First-principles data

Calculations on Cu₃LaAs₂ in P3̄m1, trigonal with PBEsol (remark: without LO-TO splitting) yield a highest Γ-point phonon frequency of 205 cm⁻¹.

With PBEsol, we obtain for Ba₂PtCu in R3m, rhombohedral a ΔHf of -0.41 eV/atom.

With MACE-MPA-0 (machine-learned potential), we obtain for TbInS2 in R-3m a ΔHf of -1.41 eV/atom.

Calculations on Mo₅Co in Cmmm, orthorhombic with MACE-MPA-0 (machine-learned potential) (remark: without LO-TO splitting) yield a highest Γ-point phonon frequency of 211 cm⁻¹.

With HSE06, we obtain for Fr₃HBr₂ in P3̄m1, trigonal a ΔHf of -1.28 eV/atom.

With HSE06+BSE, we obtain for double perovskite Ba₂YSbO₆ (+6.75% [110]/[001] shear strain) a refractive index n at 589 nm with electron-hole interaction of 2.079.

Calculations on Cr₃Te₄ in C2/m, monoclinic with PET-OMat-S (machine-learned potential) yield a ΔHf of -0.19 eV/atom.

Calculations on Hf₈Si in I4/mmm, tetragonal with r2SCAN+SOC yield a ΔHf of -0.09 eV/atom.

With PBEsol, we obtain for RbZnInCl₆ in P312, trigonal (remark: doubtful) a harmonic mean of the directional hole effective masses of 2.737 m_0.

Calculations on Cu2CdSiSe2Te2 in C2 (-1% uniaxial strain along [001]) with PET-OMAD-S (machine-learned potential) yield an energy difference ΔE with respect to the unstrained lattice of 0.313 meV atom⁻¹ and a longitudinal stress in uniaxial tension (+) or compression (−) of -0.391 GPa.

Calculations on KTlO in C2/m, monoclinic with WC yield a harmonic mean of the directional hole effective masses of 1.530 m_0.

Calculations on Co₂CuIn₂ in I4/mmm, tetragonal (under uniaxial strain of -1.2% in the [100] direction) with PBEsol yield a net magnetization of 0.60 μB per atom.

Calculations on C40 TiSi₂ in P6₂22, hexagonal (under uniaxial strain of +1% in the [11̄00] direction) with HSE06 yield a computed band-gap energy of 0.00 eV. When unstrained TiSi2 (ε) is measured, the band gap is 0 eV (metallic, no gap).

Calculations on beta-O with r2SCAN+D3(BJ) yield a maximum spin magnetic moment on a single atom of 0.660 Bohr magnetons and a ΔE relative to C2/m of 7.02 meV atom⁻¹.

Calculations on LaYAl₂ in Fm3̄m, cubic with PET-OMat-S (machine-learned potential) yield an average volume per atom of 25.4 Å3/atom.

With GAM, we obtain for ZrFeCo₄ in F4̄3m, cubic (-2.4% (001) biaxial strain) a net magnetization of 1.37 μB per atom.